Crystal, Space group, Case, Theory, Remark, Result
SrLa₂P(112̄0), "R3m, #160", thickness t = 6.1 Å, DFT-HSE06, -, density of states within about 0.2 eV of the Fermi energy 1.029 states/eV per atom
Pd₂In₃, "P3̄m1, #164", "Sn_Pd, Sn doping level: 16.7%", OFR2, -, density of states within about 0.4 eV of the Fermi energy 0.364 states/eV per atom
BiBr, "P1̄, #2", "Sn_Bi (site 3 of 4), 1 out of 16", HISS, "doubtful: the moment doesn't fit the electron count, so bands are partly filled on this k-mesh", calculated electronic gap between occupied and empty levels 0.000 eV; total spin magnetic moment of the cell 0.500 Bohr magnetons; largest atomic spin magnetic moment 0.170 Bohr magnetons
Ca₂CuGe₂(010), "C2/m, #12", thickness t = 6.5 Å, DFT (LDA), -, density of states within about 0.2 eV of the Fermi energy 0.666 states/eV per atom
Cu3P2O8, R3, "Sn substituting for P (site 1 of 2), 1 in 4", B1WC, not the ground state, calculated largest spacing between adjacent energy levels near the Fermi level 1.123 eV; calculated electronic gap between occupied and empty levels 0.909 eV; total spin magnetic moment of the cell 3 Bohr magnetons; largest atomic spin magnetic moment 0.689 Bohr magnetons
Sc2Pd5Au5, C2/m, -, rev-vdW-DF2, -, density of states within about 0.4 eV of the Fermi energy 0.330 states/eV per atom
U₂N₂Te(101), "I4/mmm, #139", thickness t = 3.7 Å, DFT-HSE06, doubtful, conduction band minimum below the vacuum level 1.78 eV
TaSnSSe₃, "P3m1, #156", "neutral Sn_Ta, calculated in a cell of 24 atoms", DFT (LDA), -, density of states within about 0.4 eV of the Fermi energy 0.239 states/eV per atom
Ta₂Mo₃(0001), "R3̄m, #166", thickness t = 13.9 Å, DFT-PBEsol, -, work function φ 3.92 eV
Cu₂ZnSnSeTe₃(010), "Cm, #8", thickness t = 4.2 Å, DFT-PBEsol, -, E_surf 0.41 J/m^2
Sc₂Pd₂Ge₃, "P2₁/m, #11", "neutral Ge_Pd, calculated in a cell of 28 atoms", DFT-r2SCAN, -, density of states within about 0.4 eV of the Fermi energy 0.406 states/eV per atom
BiInSb₆Te₁₂, "P1, #1", "Sn_Sb (site 4 of 6), 1 out of 12", PET-OMat-S+D3(BJ) (machine-learned potential), -, substitution energy -0.41 eV
In4AlN5, R3m, "O substituting for N (site 5 of 5), 1 in 15", WC, doubtful: it includes the strain energy of another functional's geometry, substitution energy -2.00 eV
Pb₃S₂Se, "Cm, #8", "neutral S_Pb (site 6 of 6), calculated in a cell of 36 atoms", TASK, -, calculated largest spacing between adjacent energy levels near the Fermi level 1.117 eV; calculated electronic gap between occupied and empty levels 1.117 eV
In6P5As, Pm, "Se substituting for As, 1 in 4", r2SCAN+SOC, doubtful: it includes the strain energy of another functional's geometry, substitution energy 0.12 eV
UAsTe(100), "P4/nmm, #129", thickness t = 8.1 Å, PBEsol+SOC, -, E_surf 1.01 J/m^2
BaMg₂Au(001), "Cmcm, #63", thickness t = 4.2 Å, DFT-HSE06, -, work function φ 2.88 eV
Mo₃S₅Te, -, sheet, DFT-PBEsol, doubtful, conduction band minimum below the vacuum level 3.65 eV
Pd₂Au(001), "C2/c, #15", thickness t = 6.9 Å, DFT-r2SCAN, -, average nearest-neighbour interatomic distance 2.779 Å; vertical distance between the film's topmost and bottommost nuclei 4.769 Å; shortest interatomic distance d_min 2.771 Å
zeta-Cu₁₀Sn₃, "P6₃/m, #176", "Mn_Cu (site 1 of 4), 1 out of 20", r2SCAN+rVV10, -, substitution energy 0.09 eV
namansilite (NaMnSi₂O₆), -, "Pt_Mn, 1 out of 4", DFT-r2SCAN, -, substitution energy 5.07 eV
Sc₅CSe₄, "I4/m, #87", "I_Se, 1 out of 12", GAM, doubtful: it includes the strain energy of another functional's geometry, substitution energy 1.99 eV
ordered Cd₀.₅Hg₀.₅Te(112̄0), "P3m1, #156", thickness t = 6.9 Å, DFT-r2SCAN, -, E_surf 0.19 J/m^2
FeCo2Ni, R3m, "(11-20) surface, 7.4 Å film", BLYP, -, magnetic moment per atom 1.65 μ_B/atom